First-principles data

Tl3Ga5O12 in Ia-3d; HSE06 hybrid DFT; calculated smallest valence-to-conduction band separation at the same k-point: 2.05 eV; bandgap calculated with spin–orbit coupling (SOC): 2.01 eV
pyrochlore Lu2Ge2O7 in Fd-3m; HSE06 hybrid DFT; calculated smallest valence-to-conduction band separation at the same k-point: 5.50 eV; crystal density: 8.53 g/cm^3
Na2Si6O13 in P21/c; HSE06 hybrid DFT; calculated smallest valence-to-conduction band separation at the same k-point: 6.79 eV
K2BeH4 in Pnma; HSE06 hybrid DFT; calculated smallest valence-to-conduction band separation at the same k-point: 5.97 eV
lithium fluoride (LiF) in No. 62; HSE06 hybrid DFT; calculated smallest valence-to-conduction band separation at the same k-point: 10.69 eV; vs experiment: LiF (Fm-3m): band gap 13.6 eV (direct)
α-PbO2-type germanium(IV) oxide; HSE06 hybrid DFT; calculated smallest valence-to-conduction band separation at the same k-point: 4.07 eV; bandgap calculated with spin–orbit coupling (SOC): 4.07 eV; vs experiment: GeO2 (rutile, P42/mnm): band gap 4.68 eV
sinhalite (MgAlBO₄); HSE06 hybrid DFT; calculated smallest valence-to-conduction band separation at the same k-point: 8.41 eV; crystal density: 3.47 g/cm^3; energy relative to the most stable decomposition products: -14 meV atom⁻¹; vs experiment: density 3.48 g/cm³ (sinhalite, single crystal, natural gem, some iron)
Cs2 Li2 S1 Se1 in No. 187; HSE06 hybrid DFT; calculated smallest valence-to-conduction band separation at the same k-point: 2.94 eV; bandgap calculated with spin–orbit coupling (SOC): 2.82 eV; crystal density: 3.67 g/cm^3; energy relative to the most stable decomposition products: 89 meV atom⁻¹
chalcopyrite GaAlAs₂ in No. 122; HSE06 hybrid DFT; calculated smallest valence-to-conduction band separation at the same k-point: 2.08 eV; bandgap calculated with spin–orbit coupling (SOC): 1.97 eV; crystal density: 4.46 g/cm^3; energy relative to the most stable decomposition products: 4 meV atom⁻¹
Ga4 Ge5 La2 Lu10 Mg9 O48 Ta2 in No. 82; HSEsol; calculated smallest valence-to-conduction band separation at the same k-point: 5.19 eV; crystal density: 7.19 g/cm^3; energy relative to the most stable decomposition products: 59 meV atom⁻¹
rubidium tellurate (Rb₂TeO₄) in No. 12; HSE06 hybrid DFT; calculated smallest valence-to-conduction band separation at the same k-point: 4.74 eV; bandgap calculated with spin–orbit coupling (SOC): 4.61 eV
Mg1 O8 Ti1 V2 in No. 12; HSE06 hybrid DFT; calculated smallest valence-to-conduction band separation at the same k-point: 3.89 eV; crystal density: 3.45 g/cm^3; energy relative to the most stable decomposition products: 27 meV atom⁻¹
AcTaO4 in P2/c; HSE06 hybrid DFT; calculated smallest valence-to-conduction band separation at the same k-point: 5.77 eV
Ge4 In1 K1 S1 Se9 in No. 5; HSE06 hybrid DFT; calculated smallest valence-to-conduction band separation at the same k-point: 2.92 eV; bandgap calculated with spin–orbit coupling (SOC): 2.71 eV
TlYW2O8 in C2/c; HSE06 hybrid DFT; calculated smallest valence-to-conduction band separation at the same k-point: 4.16 eV; bandgap calculated with spin–orbit coupling (SOC): 4.02 eV
Li2 S16 Si4 V7 in No. 1; HSE06 hybrid DFT; calculated smallest valence-to-conduction band separation at the same k-point: 2.61 eV
SmAlO3 in Pnma; HSE06 hybrid DFT (remark: 4f levels left out); calculated smallest valence-to-conduction band separation at the same k-point: 6.21 eV
O3 Sn1 Zr1 in No. 148; HSE06 hybrid DFT; calculated smallest valence-to-conduction band separation at the same k-point: 4.06 eV; bandgap calculated with spin–orbit coupling (SOC): 3.15 eV
Ca1 Mg1 O6 Pb2 in No. 146; HSE06 hybrid DFT; calculated smallest valence-to-conduction band separation at the same k-point: 2.64 eV
Ca2 O8 Zr3 in No. 2; HSE06 hybrid DFT; calculated smallest valence-to-conduction band separation at the same k-point: 5.67 eV; crystal density: 4.59 g/cm^3; energy relative to the most stable decomposition products: 40 meV atom⁻¹
Ba2(PO4)I in Pbcm; HSE06 hybrid DFT; calculated smallest valence-to-conduction band separation at the same k-point: 5.29 eV
GeSi3 in R-3m; HSE06 hybrid DFT; calculated smallest valence-to-conduction band separation at the same k-point: 0.94 eV; bandgap calculated with spin–orbit coupling (SOC): 0.91 eV
GaSbO4 in I41md; HSE06 hybrid DFT; calculated smallest valence-to-conduction band separation at the same k-point: 2.91 eV; bandgap calculated with spin–orbit coupling (SOC): 2.91 eV
Ba2 Ca3 Sb3 in No. 193; HSE06 hybrid DFT; calculated smallest valence-to-conduction band separation at the same k-point: 0.51 eV